When iron telluride (FeTe) (Cmme) (+2.4% biaxial strain in the (001) plane) is calculated with rev-vdW-DF2, the longest Te–neighbour distance in the first coordination sphere is 2.539 angstrom and the strain perpendicular to the (001) plane is -1.717 %. When Cd4SSe2Te (Pm) (+2.25% biaxial strain in the (010) plane) is calculated with PBEsol, the longest Te–neighbour distance in the first coordination sphere is 2.819 angstrom and the strain perpendicular to the (010) plane is -2.243 %.